Computed values

crystal	symmetry	functional	formation enthalpy [eV atom⁻¹]	expt.
hexagonal gallium telluride	P63/mmc, hexagonal	r2SCAN+rVV10	-0.41	GaTe (C2/m): formation enthalpy = -78 kJ/mol, or -0.40421 eV/atom (298 K, calorimetry)
HgInGaS4	I-4	r2SCAN+rVV10	-0.63	-
Tl2AsF5	Fmm2	r2SCAN+rVV10	-2.07	-
CaBrCl	Pca21	r2SCAN+rVV10	-2.55	-
ZrSnN2	R3m	r2SCAN	-0.76	-
AgAuSb2 (silver gold antimonide)	P-3m1, trigonal	r2SCAN	0.05	-
K3TlF4 (potassium thallium fluoride)	I4/mmm, tetragonal	HSE06	-2.51	-
aluminium vanadate	P-1, triclinic	r2SCAN	-2.84	-
Na2F (sodium fluoride)	R-3m, rhombohedral	r2SCAN+rVV10	-1.87	-
Li-Mg-In compound LiMg4In	Cmmm, orthorhombic	r2SCAN	-0.12	-
Ca2Sn3Te5 (calcium tin telluride)	R-3m, rhombohedral	r2SCAN+rVV10	-0.92	-
Pt3PbP	P4mm	r2SCAN	-0.42	-
Li2CoF4 (lithium cobalt fluoride)	Cmmm, orthorhombic	r2SCAN+U	-2.75	-
LiAgI2 (lithium silver iodide)	P-4m2, tetragonal	r2SCAN+rVV10	-0.80	-
LiBePdBr5 (lithium beryllium palladium bromide)	P21/m, monoclinic	r2SCAN+rVV10	-0.97	-
Na4Al3BS8	P-4	r2SCAN+rVV10	-1.25	-
BiRuTe	P21/c	r2SCAN	-0.22	-
MgRu2Sb (magnesium ruthenium antimonide)	Fm-3m, cubic	r2SCAN	-0.23	-
NaYI4 (sodium yttrium iodide)	P2/m, monoclinic	vdW-DF-cx	-1.37	-
LiBeP	R-3m	r2SCAN+rVV10	-0.62	-
CsPCl6	R-3	r2SCAN+rVV10	-1.20	-
zirconium tetrachloride	Cmmm, orthorhombic	r2SCAN+rVV10	-2.09	ZrCl4 (P2/c): formation enthalpy = -981.1 kJ/mol
cesium nitrite	Amm2, orthorhombic	r2SCAN+rVV10	-1.03	CsNO2 (Pm-3m): formation enthalpy = -85 kcal/mol (298 K)
CuSi2P3	Cc, monoclinic	HSE06+D3	-0.26	-
half-Heusler ZrRhBi	-	rev-vdW-DF2	-0.71	-
Li-Sc-Mg-Al compound Li5Sc6Mg2Al5	P4/mmm, tetragonal	PBEsol	-0.27	-
LaSnTaO6 (lanthanum tin tantalum oxide)	P321, trigonal	PBEsol	-2.72	-
rhombohedral ZnIn2S4	R3m	r2SCAN	-0.76	-
Cs2KZnH5	I4/mcm	r2SCAN+rVV10	-0.31	-
Sr2InTaO6 (strontium indium tantalum oxide)	I4/m, tetragonal	HSE06	-2.76	-
AgCu2PSe3S	Pmn21, orthorhombic	r2SCAN	-0.23	-
Hf-Co-In compound Hf6CoIn2	P-62m, hexagonal	r2SCAN	-0.25	-